First-principles data

1. GaInSSe (space group R3m): DFT-PBEsol volume 21.2 Å³ per atom
2. Y<sub>3</sub>GaN (space group Pm-3m): r²SCAN-L volume 21.1 Å³ per atom